Computed values

* gaseous CCl3O⁻, singlet, anion of: trichloromethoxy radical: ωB97X-D3(BJ) Hirshfeld charge on each Cl atom -0.24 e, Hirshfeld charge on the C atom 0.07 e, Hirshfeld charge on the O atom -0.35 e